Computed values

compound & symmetry & functional & result \\
\hline
Br$_8$Fe$_2$Hg & C2/m & r²SCAN+U+rVV10 & electric field gradient (EFG) V$_{zz}$ at iron nuclei -4.04 ×10²¹ V/m²; asymmetry parameter of the electric field gradient at Fe 0.60 \\
Sc2ZrTiN4 & P2/m & r2SCAN meta-GGA & Ti–N nearest-neighbor distance 2.19 Å; Sc–N nearest-neighbor distance 2.22 Å; Zr–N nearest-neighbor distance 2.23 Å \\